Simulation summary

crystal & space group & system & method & result \\
\hline
monoclinic copper cadmium aluminum sulfide CuCdAlS$_3$ & Cm, no. 8 & (001)-plane biaxial strain: +2% & PBEsol & volume 20.4 Å³ per atom \\
Ruddlesden–Popper Cd$_2$Cl$_7$Cs$_3$ & - & - & r2SCAN & static dielectric constant 8.0 \\
CaMgPd2Ge2 & P-3m1 & - & HSE06 & calculated band gap 0.00 eV \\
hexagonal intermetallic Pd$_3$Cu & P6$_3$/mmc, no. 194 & - & r2SCAN & calculated band gap 0.00 eV \\